Relaxed structures from a DFT study of the gas-phase abstraction RuH2(PF3)4 + NH2 → RuH(PF3)4 + NH3

They can include metastable forms and fragments. Learned potentials proposed many of the starting structures.

The products' complex (12 F, 4 H, 1 N, 4 P and 1 Ru atoms, doublet), relaxed in ωB97X-D3(BJ):
22
pbc="F F F"
Ru -0.128 0.249 -0.166
F 3.083 0.712 -0.719
P 1.809 1.307 -0.02
F 2.466 1.636 1.362
F 1.886 2.739 -0.636
F 0.511 -1.774 2.348
P -0.298 -0.5 1.911
F 0.123 0.425 3.099
F -1.691 -0.942 2.466
F -2.683 -1.856 -0.35
P -1.607 -1.064 -1.164
F -1.126 -2.246 -2.079
F -2.571 -0.39 -2.189
F -2.957 1.78 0.295
P -1.412 1.98 0.105
F -1.183 2.929 1.333
F -1.481 3.086 -0.997
H 0.141 0.629 -1.741
H 2.221 -1.676 -1.395
N 1.607 -1.98 -0.648
H 2.179 -2.237 0.15
H 1.112 -2.807 -0.963

The reactants' complex (12 F, 4 H, 1 N, 4 P and 1 Ru atoms, doublet), relaxed in ωB97X-D3(BJ):
22
pbc="F F F"
Ru -0.251 0 -0.428
F 2.788 -1.225 0.115
P 1.85 -0.513 -0.897
F 2.078 -1.467 -2.112
F 2.795 0.638 -1.343
F -2.002 2.527 -1.381
P -2.074 1.215 -0.553
F -2.702 1.808 0.748
F -3.373 0.623 -1.184
F 0.869 -1.186 2.44
P -0.261 -0.355 1.768
F -1.484 -1.107 2.395
F -0.26 0.87 2.736
F -0.338 -3.276 -0.68
P -1.115 -1.959 -1.011
F -1.405 -2.249 -2.514
F -2.506 -2.376 -0.435
H 0.344 1.493 -0.152
H -0.156 0.431 -1.999
N 2.431 1.613 1.506
H 1.914 2.229 2.146
H 2.858 2.265 0.836
